formula; case; method; remark; result
the reaction MoO(acac)* → Mo(acac)* + O* on Mo(321); acac: acetylacetonate; harmonic transition-state theory on optB88-vdW//rev-vdW-DF2; "the same calculation in rev-vdW-DF2 missed its lab check on barriers; the barrier may be far too high, as the path may not begin at the reactant's lowest pose"; "log10 of the forward rate constant in s⁻¹ at 200 °C -0.4; log10 of the forward rate constant in s⁻¹ at 300 °C 1.9; log10 of the forward rate constant in s⁻¹ at 400 °C 3.5; common logarithm of the rate constant of the back reaction in s⁻¹ per site, at 300 °C and unit coverages 5.2"
reaction Ru(EtCp)(dmpd)* → Ru(dmpd)* + (EtCp)* on Ru(0001) precovered with 7.5 O per nm²; 1.59 nm² cell, dmpd: 2,4-dimethylpentadienyl; harmonic transition-state theory on rev-vdW-DF2; "this method missed its lab check on clean surfaces' barriers; DFT didn't follow the whole path; may be too fast, as any rise to the separated fragments isn't counted"; "log10 of the forward rate constant in s⁻¹ at 200 °C -2.6; log10 of the forward rate constant in s⁻¹ at 300 °C 0.1; log10 of the forward rate constant in s⁻¹ at 400 °C 2.1"
CH3C(O)CHCCH2(a) → CH3CCHCCH2(a) + O(a) on Al3Sc(111)-Al/Sc; -; harmonic transition-state theory on r²SCAN+rVV10//rev-vdW-DF2; the same calculation in rev-vdW-DF2 missed its lab check on barriers; "log10 of the forward rate constant in s⁻¹ at 200 °C 5.3; log10 of the forward rate constant in s⁻¹ at 300 °C 6.5; log10 of the forward rate constant in s⁻¹ at 400 °C 7.3; common logarithm of the rate constant of the back reaction in s⁻¹ per site, at 300 °C and unit coverages -6.6; log10 of the reaction probability per gas-surface collision at 300 °C 0.0"
the reaction TaBr5* → TaBr4* + Br* on Al-terminated Al3Ta(110); -; harmonic transition-state theory on r²SCAN+rVV10//rev-vdW-DF2; "the same calculation in rev-vdW-DF2 missed its lab check on barriers; the program warned about an electronic state"; "log10 of the forward rate constant in s⁻¹ at 200 °C 9.8; log10 of the forward rate constant in s⁻¹ at 300 °C 10.3; log10 of the forward rate constant in s⁻¹ at 400 °C 10.6; common logarithm of the rate constant of the back reaction in s⁻¹ per site, at 300 °C and unit coverages 1.0; log10 of the reaction probability per gas-surface collision at 300 °C 0.0"
surface step Ti(CH3)Cl3* + SiCl3* → Ti(CH3)Cl2* + SiCl4* on the silicon-terminated (111) face of C54 TiSi2; -; harmonic transition-state theory on optB88-vdW//rev-vdW-DF2; "the same calculation in rev-vdW-DF2 missed its lab check on barriers; only an estimate, as no saddle converged"; "200 °C forward rate constant per site at unit coverages, log10(k/s⁻¹) -1.8; 300 °C forward rate constant per site at unit coverages, log10(k/s⁻¹) 0.6; 400 °C forward rate constant per site at unit coverages, log10(k/s⁻¹) 2.4"
the reaction H2O* + Cl* → HCl* + OH* on Rh(211); -; harmonic transition-state theory on RPBE//rev-vdW-DF2; "freeing the products takes more than this barrier; a reactant or product has no intact minimum"; "200 °C forward rate constant per site at unit coverages, log10(k/s⁻¹) -0.1; 300 °C forward rate constant per site at unit coverages, log10(k/s⁻¹) 2.0; 400 °C forward rate constant per site at unit coverages, log10(k/s⁻¹) 3.4"
decomposition of adsorbed CCHCHCCCHC to adsorbed CHCHCCCHC and adsorbed atomic carbon on the Ir(211) surface; -; harmonic transition-state theory on optB88-vdW//rev-vdW-DF2; the same calculation in rev-vdW-DF2 missed its lab check on barriers; "log10 of the forward rate constant in s⁻¹ at 200 °C 0.7; log10 of the forward rate constant in s⁻¹ at 300 °C 2.9; log10 of the forward rate constant in s⁻¹ at 400 °C 4.4; common logarithm of the rate constant of the back reaction in s⁻¹ per site, at 300 °C and unit coverages -0.4"
reaction AlH2(Me-amd)* → AlH(Me-amd)* + H* on Al/Ni-terminated NiAl(110); Me-amd: N,N'-dimethylacetamidinate; harmonic transition-state theory on rev-vdW-DF2; this method missed its lab check on barriers; "log10 of the forward rate constant in s⁻¹ at 200 °C 12.7; log10 of the forward rate constant in s⁻¹ at 300 °C 12.7; log10 of the forward rate constant in s⁻¹ at 400 °C 12.8; common logarithm of the rate constant of the back reaction in s⁻¹ per site, at 300 °C and unit coverages 11.2; log10 of the reaction probability per gas-surface collision at 300 °C 0.0"
the reaction C2H2* → CHC* + H* on Ni/Si-terminated NiSi(111) precovered with 13.0 Si per nm²; 1.16 nm² cell; harmonic transition-state theory on optB88-vdW//rev-vdW-DF2; the same calculation in rev-vdW-DF2 missed its lab check on clean surfaces' barriers; "log10 of the forward rate constant in s⁻¹ at 200 °C -2.9; log10 of the forward rate constant in s⁻¹ at 300 °C 0.0; log10 of the forward rate constant in s⁻¹ at 400 °C 2.0; common logarithm of the rate constant of the back reaction in s⁻¹ per site, at 300 °C and unit coverages 3.2; log10 of the reaction probability per gas-surface collision at 300 °C 0.0"
splitting of CH3NCH* into co-products CH3N* and CH* on the (110) face of tungsten; -; harmonic transition-state theory on RPBE//rev-vdW-DF2; -; "log10 of the forward rate constant in s⁻¹ at 200 °C 7.4; log10 of the forward rate constant in s⁻¹ at 300 °C 8.4; log10 of the forward rate constant in s⁻¹ at 400 °C 9.1; common logarithm of the rate constant of the back reaction in s⁻¹ per site, at 300 °C and unit coverages -3.9"